First-principles data

Formula  Symmetry  Theory  Result
YCu8Ga4  No. 139  r²SCAN  absorption cross section per unit volume of a small sphere in water from 400 to 700 nm 19 μm²/μm³; absorption cross section per unit volume of a small sphere in water from 700 to 1350 nm 3.7 μm²/μm³
ordered NaLiSe0.5S0.5  No. 99  r²SCAN  V/N 18.7 Å³/atom
CoSn2O5  Cmcm  HSE06  calculated Eg 2.28 eV
NpCoGe  P-1  r²SCAN  ΔHf -0.47 eV per atom
Ag3ZnSn  No. 11  r²SCAN  hyperbolic bandwidth 0.00 eV; ⟨ε2^inter⟩ (800–2500 nm) 44
Ag5Au6Ge  No. 71  r²SCAN  unscreened intraband plasma energy 6.03 eV; minimum unscreened ħω_p over polarizations 5.81 eV; plasmonic quality factor −ε1/ε2 at 633 nm 1.6; solar absorptance αs (opaque) 23 %; visible transmittance T_vis at a film thickness of 10 nm 37 %; hyperbolic bandwidth 0.00 eV
Na2TcI8  C2/m  r2SCAN+rVV10  magnitude of the Tc spin magnetic moment with spin-orbit coupling 2.34 Bohr magnetons
YAgAu2Ga2  No. 164  r²SCAN  principal EFG component Vzz at the Y site -1.92 ×10²¹ V/m²; EFG asymmetry parameter η at the Y site 0.00; principal EFG component Vzz at the Ga site 8.70 ×10²¹ V/m²; EFG asymmetry parameter η at the Ga site 0.00; magnitude of CQ(Ga) 36.0 MHz; highest Ga NQR frequency 18.0 MHz
ordered BeSiAs1.5P0.5  No. 5  r²SCAN  ratio of bulk modulus to shear modulus 1.31; speed of sound (longitudinal) 6.89 km s⁻¹; transverse elastic wave velocity vt 4.23 km s⁻¹; average elastic wave velocity vm 4.67 km s⁻¹; Debye temp. 528 K; κ_min 1.2 W/(m·K)
LaCu2Zn  No. 160  r²SCAN  absorption cross section per unit volume of a small sphere in water from 400 to 700 nm 24 μm²/μm³; absorption cross section per unit volume of a small sphere in water from 700 to 1350 nm 4.6 μm²/μm³
Pd14CuAg  No. 38  r²SCAN  free-carrier plasma frequency 5.09 eV; Fermi velocity vF (rms) 3.80 ×10⁵ m/s; interconnect figure of merit ρλ 8.90 ×10⁻¹⁶ Ω m²; minimum plasma frequency 4.52 eV; maximum plasma energy ħω_p 5.52 eV; ρλ product along the best axis 7.59 ×10⁻¹⁶ Ω m²
Zr2Ag3In3  No. 47  r²SCAN  free-carrier plasma frequency 3.59 eV; Fermi velocity vF (rms) 4.15 ×10⁵ m/s; interconnect figure of merit ρλ 17.2 ×10⁻¹⁶ Ω m²; minimum plasma frequency 3.29 eV; maximum plasma energy ħω_p 3.87 eV; ρλ product along the best axis 15.5 ×10⁻¹⁶ Ω m²